Computed values

formula & space group & system & method & remark & result \\
\hline
In6AlPSb6 & P1 & Pb substituting for In (site 3 of 3), 1 in 12 & DFT-HSE06 & doubtful & total magnetic moment per cell 0.000 Bohr magnetons; largest on-site spin moment 0.000 Bohr magnetons \\
ilmenite NbLiO₃ & - & substitutional indium impurity at the niobium site, on 1 of 8 sublattice sites & N12 & - & total magnetic moment per cell 1.999 Bohr magnetons; largest on-site spin moment 0.465 Bohr magnetons \\
Pt₂TiSe₃Te₃ & #156 & substitutional bromine impurity at the tellurium site (site 3 of 3), on 1 of 12 sublattice sites & HSE06+D3(BJ) & - & total magnetic moment per cell 1.829 Bohr magnetons; largest on-site spin moment 0.551 Bohr magnetons \\
cubic SrTiO3 & Pm-3m & Gd substituting for Sr, 1 in 8 & DFT-HSE06 & doubtful: differences from other cells or methods may come from unequal k-meshes, smearings or other settings & total magnetic moment per cell 6 Bohr magnetons \\
SrS2 & C2/c & N substituting for S, 1 in 16 & DFT-r2SCAN & - & total magnetic moment per cell 1 Bohr magnetons; largest on-site spin moment 0.475 Bohr magnetons \\
UBaSi₂O₈ & #63 & neutral hydrogen in an interstitial position, calculated in a cell of 24 atoms & PBEsol+U+D3(BJ)-ATM & - & total magnetic moment per cell 1 Bohr magnetons \\
ReO3-type ScF₃ & - & substitutional tin impurity at the scandium site, on 1 of 8 sublattice sites & DFT (LDA) & - & total magnetic moment per cell 0.926 Bohr magnetons; largest on-site spin moment 0.812 Bohr magnetons \\
Rb₂TeO₄ & #139 & substitutional nitrogen impurity at the oxygen site (next to 2 Te), on 1 of 20 sublattice sites & DFT-PBEsol & - & total magnetic moment per cell 1 Bohr magnetons; largest on-site spin moment 0.611 Bohr magnetons \\
Ta₂NiO₆ & #136 & substitutional silver impurity at the tantalum site, with 25% silver & WC & doubtful: the moment doesn't fit the electron count, so bands are partly filled on this k-mesh & total magnetic moment per cell 1.198 Bohr magnetons; largest on-site spin moment 0.776 Bohr magnetons \\
Co₃Ir₃Ru & #176 & substitutional iron impurity at the ruthenium site, on 1 of 4 sublattice sites & DFT-r2SCAN & doubtful & total magnetic moment per cell 31 Bohr magnetons \\
hexagonal LaBr₃ & - & substitutional selenium impurity at the bromine site, on 1 of 18 sublattice sites & DFT-PBEsol & - & total magnetic moment per cell 0.999 Bohr magnetons; largest on-site spin moment 0.429 Bohr magnetons \\
scheelite NbLaO₄ & - & substitutional hafnium impurity at the niobium site, on 1 of 8 sublattice sites & optB88-vdW & - & total magnetic moment per cell 1.002 Bohr magnetons; largest on-site spin moment 0.095 Bohr magnetons \\
wolframite-type WMgO₄ & #13 & substitutional rhodium impurity at the magnesium site, on 1 of 4 sublattice sites & vdW-DF-cx & doubtful: the moment doesn't fit the electron count, so bands are partly filled on this k-mesh & total magnetic moment per cell 0.863 Bohr magnetons; largest on-site spin moment 0.465 Bohr magnetons \\
PbCs₂Cl₂At₂ & #139 & neutral hydrogen in an interstitial position, calculated in a cell of 35 atoms & DD-RSH-CAM & - & total magnetic moment per cell 1 Bohr magnetons \\
Mg6MnO8 & Fm-3m & neutral O interstitial, 30-atom cell & r2SCAN+rVV10 & - & total magnetic moment per cell 6 Bohr magnetons; largest on-site spin moment 2.825 Bohr magnetons \\
FeCaSrBaO₆ & #216 & substitutional magnesium impurity at the calcium site, on 1 of 4 sublattice sites & HISS & - & total magnetic moment per cell 16 Bohr magnetons; largest on-site spin moment 2.782 Bohr magnetons \\